{"compound": "H4ZnO2F2", "space_group": "C2/m", "method": "rev-vdW-DF2", "ΔH_f [eV atom⁻¹]": -1.5}
{"compound": "orthorhombic ordered Ba0.25Ca0.75O", "space_group": "Cmmm, No. 65", "system": "at 1.5 gigapascals", "method": "LDA", "calculated bandgap [eV]": 2.4}
{"compound": "C20H17ClN2O4", "space_group": "P1", "system": "at 4.5 GPa", "method": "LDA", "remark": "doubtful", "conduction-band effective mass [mₑ]": 4.58}
{"compound": "orthorhombic MgMn3SeTe3", "space_group": "Amm2, No. 38", "method": "HSE06", "remark": "not the ground state", "largest local spin magnetic moment μ_spin [μB]": 4.568}
{"compound": "Pd2PtHg2O8", "space_group": "C2/m", "method": "r2SCAN", "conduction-band effective mass [mₑ]": 1.12}
{"compound": "monoclinic NbWGe2Si2", "space_group": "C2/m, No. 12", "system": "(001)-plane biaxial strain: +1.6%, cell clamped out of plane", "method": "PBEsol", "mean density of states in a window of roughly ±0.2 eV centred on E_F [states/eV per atom]": 0.262, "total energy per atom referenced to zero strain [meV atom⁻¹]": 10.29, "⟨σ_∥⟩ (tension positive) [GPa]": 6.968}
{"compound": "Ba2SeH2", "space_group": "I4/mmm", "system": "-1.6% uniaxial strain along [100]", "method": "r2SCAN", "calculated E_g^dir [eV]": 2.419}
{"compound": "trigonal Au2In2Sb (gold indium antimonide)", "space_group": "P3m1, No. 156", "system": "at 3 gigapascals", "method": "PBEsol", "calculated bandgap [eV]": 0.0}
{"compound": "MgRuNi2C", "space_group": "P4/mmm", "method": "MACE-MPA-0 (machine-learned potential)", "frequency of the lowest Γ-point optical mode (negative values denote imaginary frequencies) [cm^-1]": 79.49}
{"compound": "tetragonal Ca2FeTaO6 (calcium iron tantalum oxide)", "space_group": "P4/mmm, No. 123", "method": "PBEsol", "mean density of states in a window of roughly ±0.2 eV centred on E_F [states/eV per atom]": 0.287, "spin polarization near the Fermi level [%]": -53.97, "largest local spin magnetic moment μ_spin [μB]": 2.283}
{"compound": "hexagonal SrPdGa intermetallic", "space_group": "P-62m, No. 189", "method": "r2SCAN", "mean density of states in a window of roughly ±0.2 eV centred on E_F [states/eV per atom]": 0.514, "elastic constant C11 [GPa]": 59.41, "elastic constant C12 [GPa]": 62.27, "elastic constant C13 [GPa]": 52.89, "elastic constant C33 [GPa]": 102.5, "elastic constant C44 [GPa]": 34.28}
{"compound": "CuScSe2", "space_group": "P3m1", "method": "r2SCAN", "conduction-band effective mass [mₑ]": 0.76}
{"compound": "tetragonal BaCu2SnGe (barium copper tin germanide)", "space_group": "I4mm, No. 107", "system": "under biaxial strain of +1.2% in the (001) plane", "method": "r2SCAN+SOC", "mean density of states in a window of roughly ±0.2 eV centred on E_F [states/eV per atom]": 0.392}
{"compound": "trigonal LaSrZn2Sn2 intermetallic", "space_group": "P-3m1, No. 164", "method": "PET-OMat-S (machine-learned potential)", "frequency of the lowest Γ-point optical mode (negative values denote imaginary frequencies) [cm^-1]": 59.60}
{"compound": "tetragonal Co4IrRhSi2 (cobalt iridium rhodium silicide)", "space_group": "P-4m2, No. 115", "method": "r2SCAN", "remark": "doubtful: it relaxed to a cell whose proportions differ from the given one's by over 8%", "net magnetic moment μ [μ_B/atom]": 0.8}
{"compound": "tetragonal Fe7Pt2Pd5 intermetallic", "space_group": "P4/mmm, No. 123", "system": "in the Fe7Pt2Ni5 lattice", "method": "PBEsol", "mean density of states in a window of roughly ±0.4 eV centred on E_F [states/eV per atom]": 0.765, "spin polarization near the Fermi level [%]": -20.03, "largest local spin magnetic moment μ_spin [μB]": 2.664}